Cs<sub>2</sub>MnCl<sub>6</sub> in Fm-3m by PBEsol => net moment 0.33 μB per atom
VCr in Fd-3m, (111) surface, 16.6 Å film by LDA => computed band gap 0.00 eV
WPt<sub>8</sub> in I4/mmm, Pd-for-Pt substitution (PdPt) (next to 10 Pt and 2 W), 1 in 24 by PBEsol => substitution energy -0.04 eV
Mg<sub>6</sub>Pd<sub>2</sub>Cu in P-3m1 by PBEsol => lowest optical phonon at the zone centre (negative if imaginary) 45.00 cm⁻¹
MnFe<sub>2</sub>Pt (100) in I4/mmm, 7.2 Å film by HSE12s (remark: not the ground state) => density of states within about 0.2 eV of the Fermi level 0.236 states/eV per atom, spin polarisation near the Fermi level 6.07 %, largest spin moment on one atom 4.442 μB
Mn2NPY in Cmcm, No. 63 by HSE06 => net moment 1.40 μB per atom
NbAu5 in P2/m by PBEsol => density of states within about 0.4 eV of the Fermi level 0.779 states/eV per atom, shear modulus (Hill average) 35.29 GPa, Young's modulus (Hill average) 99.36 GPa, Poisson's ratio (Hill average) 0.408, longitudinal speed of sound in a polycrystal 3.608 km/s, transverse speed of sound in a polycrystal 1.424 km/s
HfZrNb<sub>2</sub>S<sub>8</sub> in C2/m by HSE12s => density of states within about 0.4 eV of the Fermi level 0.299 states/eV per atom
Ba<sub>2</sub>CuGa<sub>7</sub> in Cmm2, Al-for-Ga substitution (AlGa) (site 2 of 5), 1 in 21 by r²SCAN+SOC (remark: doubtful) => density of states within about 0.4 eV of the Fermi level 0.331 states/eV per atom
MgY2Te4 in C2/m, (110) surface, 12.2 Å film by optB86b-vdW => electron affinity 4.02 eV
TaNb<sub>4</sub>CN<sub>4</sub> (110) in I4mm, 8.8 Å film by r²SCAN+SOC (remark: doubtful: it includes the strain energy of another functional's geometry) => surface energy 1.37 J/m²
BaZnO2 in Pnma, (100) surface, 11.9 Å film by r²SCAN+SOC => computed smallest direct gap 1.901 eV
Ta3Mo5 in R3m, neutral Ta vacancy (next to 4 Mo and 4 Ta), 32-atom cell by SG4 => density of states within about 0.4 eV of the Fermi level 0.667 states/eV per atom
Mo<sub>2</sub>CoNi in I4/mmm by PBEsol => bulk modulus 267 GPa
PdCu<sub>4</sub>Zn<sub>5</sub> (110) in P4/mmm, 6.3 Å film by HSE06 => computed band gap 0.00 eV
TaNbRu<sub>6</sub> in P4/mmm by revTPSS => density of states within about 0.4 eV of the Fermi level 1.110 states/eV per atom
Ba, (0001) film, about 14 Å thick, with Eu for the outermost Ba by PBEsol (remark: doubtful) => density of states within about 0.2 eV of the Fermi level 1.375 states/eV per atom
CoNi<sub>3</sub>Si<sub>8</sub> in Fmmm, As-for-Si substitution (AsSi), 1 in 16 by PET-OMAD-S (machine-learned potential) => substitution energy 1.08 eV
Mg4In5Ga, (001) film, about 14 Å thick (on the ordered crystal's own axes), with Pb for the outermost In by BEEF-vdW => work function 3.96 eV
Ga<sub>2</sub>Al<sub>3</sub>P<sub>4</sub>As in Imm2 by HSE06 => computed smallest direct gap 2.293 eV
BaPt<sub>2</sub>Zn<sub>4</sub> (100) in P4<sub>2</sub>/mnm, 7.9 Å film by r²SCAN+D3(BJ) => density of states within about 0.2 eV of the Fermi level 0.346 states/eV per atom
PbClI (100) in P4/nmm, 11.8 Å film by r²SCAN+rVV10 => ionization potential 6.74 eV
TaNi<sub>6</sub>In in P4/mmm, neutral In on the Ta site (InTa), 32-atom cell, from the pure elements by BEEF-vdW (remark: doubtful: it includes the strain energy of another functional's geometry) => defect formation energy 1.56 eV
YTlP2Se6 in P21, neutral P-on-Se antisite (site 6 of 6), 40-atom cell, from the pure elements by PBEsol => defect formation energy 1.78 eV
Bi<sub>2</sub>Sb<sub>4</sub>Se<sub>3</sub>Te<sub>6</sub> in Cm, sheet, 1 layer by r²SCAN+D3(BJ)-ATM (remark: doubtful) => hole mass (harmonic mean over directions) 0.443 m_e
V<sub>3</sub>Mo<sub>2</sub>Pd in P4/mmm, neutral Mo on the vanadium site (Mo<sub>V</sub>) (next to 8 Mo and 6 V), 24-atom cell by r²SCAN+SOC => density of states within about 0.4 eV of the Fermi level 0.965 states/eV per atom
Sc<sub>2</sub>Mn<sub>2</sub>CSi<sub>2</sub> (100) in I4/mmm, 5.7 Å film by r²SCAN+rVV10 (remark: doubtful) => work function 3.89 eV
Mn3FeSn2F12 in C2 by MACE-MPA-0 (machine-learned potential) => highest zone-centre vibration of the computed cell 360.4 cm⁻¹
CsC (010) in Pnma, 7.4 Å film by r²SCAN (remark: doubtful: the cells may differ in a second way, such as a distortion that only some of them made, so their differences needn't come from the stated change) => computed smallest direct gap 2.486 eV
Hf<sub>3</sub>Zr<sub>3</sub>GaBi<sub>2</sub> in P-62m, neutral Zr monovacancy (VZr), 27-atom cell by r²SCAN+rVV10 => density of states within about 0.4 eV of the Fermi level 0.537 states/eV per atom
Mg3PtPd2 in P4/mmm, (110) surface, 12.7 Å film by r²SCAN+SOC => surface energy 1.39 J/m²
LaNiAu2 in Cmcm, (010) surface, 14.6 Å film by HISS => work function 2.63 eV